Simulation summary

[PBEsol] InB3N2As2 in R3m: theoretical density = 5.495 g/cc, mean nearest-neighbour (NN) spacing = 1.768 Å, unit cell dimension a = 3.263 Å, unit cell dimension c = 31.97 Å, average distance from the In site to its 3 nearest neighbors = 2.104 Å
[PBE] Na2TiF6 in P-3m1: average volume per atom = 13.3 A^3/atom
[PET-OMat-S (machine-learned potential)] Ni5Te8 in P-3m1: average volume per atom = 21.6 A^3/atom
[PBEsol] RbAuSe in Cmcm, +2.4% biaxial (100) strain at constant perpendicular cell length: mean nearest-neighbour (NN) spacing = 2.756 Å, shortest Se–neighbor distance in the first coordination shell = 2.426 Å, largest Se–ligand distance in the first coordination shell = 2.426 Å
[PBE] double perovskite Cs2AgInF6 in Fm-3m (remark: without LO-TO splitting): highest Γ-point phonon frequency = 453 cm^-1
[PBEsol] chalcopyrite AgGaTe2: G_H = 18.25 GPa, Hill Young's modulus E_H = 48.71 GPa, elastic stiffness coefficient c11 = 65.72 GPa, elastic stiffness coefficient c12 = 41.59 GPa, elastic stiffness coefficient c13 = 41.45 GPa
[r2SCAN] ordered Mg0.25Cd0.25Zn0.5S in P3m1, +2% biaxial (0001) strain at constant perpendicular cell length: strain energy = 7.922 meV per atom, average in-plane stress (tensile positive) = 2.795 GPa
[SevenNet-0 (machine-learned potential)] TiRu2Al in P4/mmm (remark: without LO-TO splitting): highest Γ-point phonon frequency = 334 cm^-1